Calculated properties

compound & case & method & remark & result \\
\hline
clean Ru(0001) & reaction [C3H8N]* + HfCp(NMe2)3 → NMe2* + [C3H8N]Hf(C5H5)(NMe2)2* (HfCp(NMe2)3 = (cyclopentadienyl)tris(dimethylamido)hafnium) at a full inhibitor layer of trimethylamine (bound by NMe3 → C3H8N* + ½ H2; 3.2 per nm²), less one molecule per cell,, surface cell area 1.57 nm², p = 10 Pa & transition-state theory on rev-vdW-DF2//r2SCAN+rVV10 & not checked against measurements; an unconfirmed saddle; with estimated vibrations & log10 of the rate constant of the reaction from the adsorbed state in s⁻¹ (250 °C) -9.1 \\
supported Ru_3 cluster on 1L HfS$_2$ (1T polytype) & lowest total energy among the structures sampled, no cluster-surface reaction & rev-vdW-DF2 & the same calculation in r2SCAN+rVV10 missed its lab check; a much lower form may have been missed; rests on an intact structure that is metastable against reacting with the surface & binding energy per atom against isolated adatoms (positive if bound) 0.38 eV; energy per atom relative to the bulk metal 1.87 eV; binding energy per atom against free atoms (positive if bound) 5.29 eV \\